DFT results

## tetragonal Pt2ThB2C (No. 139)
r2SCAN meta-GGA results
V_zz at the Th nucleus: 4.02 ×10²¹ V/m²
EFG asymmetry parameter η at the Th site: 0.00
magnitude of e²qQ/h at the Th site: 302 MHz
Th NQR frequency ν_NQR (highest line): 90.7 MHz
V_zz at the B nucleus: -1.73 ×10²¹ V/m²
EFG asymmetry parameter η at the B site: 0.00

## Mg8Pd2Ga (Cm)
r2SCAN meta-GGA results
bare intraband plasma frequency ħω_p: 5.16 eV
smallest principal value of unscreened ħω_p: 4.36 eV
energy of the lowest-lying plasmon: 11.90 eV
plasmonic figure of merit −ε′/ε″ at 633 nm: 0.87
total solar absorptance of an opaque surface: 24 %
T_vis of a 10 nm film: 21 %

## orthorhombic Zr6MgSc (No. 38)
r2SCAN meta-GGA results
avg. Bader vol. (Sc): 14.5 Å^3
avg. Bader vol. (Mg): 7.7 Å^3
avg. Bader vol. (Zr): 27.4 Å^3

## tetragonal Zn4Au8Ba (No. 139)
r2SCAN meta-GGA results
worst-axis ρ_0λ: 18.7 ×10⁻¹⁶ Ω m²